DFT results

amorphous SiO2 with 4.1 OH/nm², reaction O-[C5H10F3Si]* + HfCl4 → O-HfCl3* + [C5H10F3Si]Cl at a full inhibitor layer of (dimethylamino)dimethyl(3,3,3-trifluoropropyl)silane (bound by SiMe2(C2H4CF3)(NMe2) + H* → SiC5H10F3* + C2H7N; 2.1 per nm²), less one molecule per cell,, 1.45 nm² surface unit cell by r2SCAN+rVV10 (remark: not checked against measurements; one patch of a glass that a learned potential made; the slab has a lower form) -> transition-state energy (relative to the separated reactants) 0.39 eV, activation barrier (from the adsorbed state) 1.30 eV, reaction energy (from the separated reactants to the adsorbed products) -0.82 eV, reaction energy (from the separated reactants to the separated products) -0.09 eV
TiN(111), with a full layer of O in the places of the next N, and H on one O in three, carrying the product of O-H* + Ru(EtCp)2 → O-Ru(EtCp)* + EtCpH, reaction Ru(EtCp)* + H2 → RuH* + EtCpH, 0.93 nm² surface unit cell by optB88-vdW//r2SCAN+rVV10 (remark: not checked against measurements; a lower path may exist; a structure isn't fully relaxed; its electronic state is in doubt; the precursor's own reaction is doubtful) -> transition-state energy (relative to the separated reactants) 1.07 eV
pristine W(110), reaction [C4H9S]* + Si2Cl6 → Cl* + [C4H9S]Si(SiCl3)Cl2 at a full inhibitor layer of butanethiol (bound by BuSH → C4H9S* + ½ H2; 6.1 per nm²), 1.48 nm² surface unit cell by optB88-vdW//r2SCAN+rVV10 (remark: not checked against measurements; an inhibitor lifts off the surface, over an unknown barrier; from a constrained structure, not a true saddle) -> transition-state energy (relative to the separated reactants) 2.95 eV, activation barrier (from the adsorbed state) 3.44 eV
amorphous Al2O3 with 7.2 OH per nm², reaction MoCl5 → MoCl4* + Cl* at a full inhibitor layer of pinacolborane (bound by HBpin + H* → BC6H12O2* + H2; 2.7 per nm²), less one molecule per cell,, 1.11 nm² cell by r2SCAN+rVV10 (remark: not checked against measurements; from a constrained structure, not a true saddle; one patch of a glass that a learned potential made; the slab has a lower form) -> transition-state energy (relative to the separated reactants) -0.69 eV, activation barrier (from the adsorbed state) 0.71 eV, shift of the transition-state energy by the inhibitor (inhibited less uninhibited surface, each at its best site) 1.07 eV
hydroxylated hexagonal La2O3(0001) (10.0 OH/nm²), reaction O-H* + Ru(tmm)(CO)3 → O-Ru(CO)3(tmm·H)* (Ru(tmm)(CO)3 = tricarbonyl(trimethylenemethane)ruthenium), 1.20 nm² surface unit cell by optB88-vdW//r2SCAN+rVV10 (remark: r2SCAN+rVV10 missed its lab check on barriers; the saddle may be that of another motion; the slab has a lower form; the surface has many forms, and lower ones may exist) -> transition-state energy (relative to the separated reactants) 0.10 eV
bare Cu(111), reaction Ru(EtCp)2 → C14H17Ru* + H* (by C-H scission; Ru(EtCp)2 = bis(ethylcyclopentadienyl)ruthenium) at a full inhibitor layer of p-toluidine (bound by toluidine → C7H8N* + ½ H2; 4.0 per nm²), less one molecule per cell,, 1.48 nm² cell by rev-vdW-DF2//r2SCAN+rVV10 (remark: not checked against measurements; an unconfirmed saddle; the inhibitors move aside, over an unknown barrier) -> transition-state energy (relative to the separated reactants) 0.53 eV, activation barrier (from the adsorbed state) 1.25 eV, shift of the transition-state energy by the inhibitor (inhibited less uninhibited surface, each at its best site) 0.19 eV
non-crystalline Si3N4 with 4.3 surface NH2 and 4.3 surface NH per square nanometer, reaction N-H* + Ru(EtCp)2 → N-Ru(EtCp)* + EtCpH (Ru(EtCp)2 = bis(ethylcyclopentadienyl)ruthenium) at a full inhibitor layer of phenol (bound by phenol → C6H5O* + H*; 1.7 per nm²), 1.16 nm² surface unit cell by r2SCAN+rVV10 (remark: not checked against measurements; its edge-sharing tetrahedra may be unusually reactive; one patch of a glass that a learned potential made; the slab has a lower form) -> transition-state energy (relative to the separated reactants) 1.70 eV, activation barrier (from the adsorbed state) 2.77 eV, shift of the transition-state energy by the inhibitor (inhibited less uninhibited surface, each at its best site) 0.09 eV, reaction energy (from the separated reactants to the adsorbed products) 0.96 eV, reaction energy (from the separated reactants to the separated products) 1.91 eV
amorphous HfO2 with 6.7 OH per nm², carrying the product of Ru(tmm)(CO)3 → Ru(tmm)(CO)2* + CO, reaction Ru(tmm)(CO)2* + H2 → Ru(tmm)(CO)2(H2) (which leaves the surface), 1.19 nm² surface unit cell by rev-vdW-DF2//r2SCAN+rVV10 (remark: not checked against measurements; one patch of a glass that a learned potential made; the reference surface relaxed to a lower form) -> transition-state energy (relative to the separated reactants) 0.50 eV, reaction energy (from the separated reactants to the adsorbed products) -0.12 eV, reaction energy (from the separated reactants to the separated products) 0.43 eV, desorption energy of the gaseous product 0.55 eV
hydroxylated wurtzite ZnO(0001), with 5.6 bridging OH per nm², reaction [C6H6N]* + Ru(EtCp)2 → EtCp* + [C6H6N]Ru(EtCp) (Ru(EtCp)2 = bis(ethylcyclopentadienyl)ruthenium) at a full inhibitor layer of aniline (bound by aniline + OH* → C6H6N* + H2O; 4.9 per nm²), 1.44 nm² cell by HSE06-D3(BJ)//r2SCAN+rVV10 (remark: not checked against measurements; a surface atom is drawn up, over an unknown barrier; from a constrained structure, not a true saddle; the polar slab has an unscreened field) -> transition-state energy (relative to the separated reactants) 5.42 eV, activation barrier (from the adsorbed state) 6.23 eV
amorphous MoO3 with 4.1 OH per nm² (a model of molybdenum's native oxide), reaction Ru(EtCp)2 → C14H17Ru* + H* (by C-H scission; Ru(EtCp)2 = bis(ethylcyclopentadienyl)ruthenium) at a full inhibitor layer of (dimethylamino)trimethylsilane (bound by SiMe3(NMe2) + H* → SiC3H9* + C2H7N; 2.7 per nm²), less one molecule per cell,, 1.46 nm² cell by HSE06-D3(BJ)//r2SCAN+rVV10 (remark: not checked against measurements; a lower path may exist; a surface atom is drawn up, over an unknown barrier; from a constrained structure, not a true saddle; one patch of a glass that a learned potential made) -> transition-state energy (relative to the separated reactants) -0.01 eV, activation barrier (from the adsorbed state) 1.08 eV, shift of the transition-state energy by the inhibitor (inhibited less uninhibited surface, each at its best site) 0.00 eV
bare NiAl(110), reaction MoO2Cl2 → MoO2Cl2* (between the inhibitors) at a full inhibitor layer of butanethiol (bound by BuSH → C4H9S* + ½ H2; 6.5 per nm²), less one molecule per cell,, 0.92 nm² cell by rev-vdW-DF2//r2SCAN+rVV10 (remark: not checked against measurements; the reference layer relaxed to a lower form; the top may be a constrained point on the way into the layer) -> transition-state energy (relative to the separated reactants) 0.19 eV
bare NiSi(010), in the setting Pnma, whose b is the shortest axis, reaction MoO2Cl2 → MoOCl2* + O*, 1.13 nm² cell by r2SCAN+rVV10 (remark: this method missed its lab check on barriers; other bonds change too; the slab has a lower form) -> transition-state energy (relative to the separated reactants) -2.45 eV